First-principles data

DFT (PBEsol) predicts that Sr₂Pd₄As₃ (I4̄m2, No. 119) (P = 2 GPa) has a density of states within about 0.2 eV of the Fermi level of 0.468 states/eV per atom.
DFT (PBEsol) predicts that V₄FeAl₂O (P3̄m1, No. 164) has a density of states within about 0.2 eV of the Fermi level of 0.614 states/eV per atom.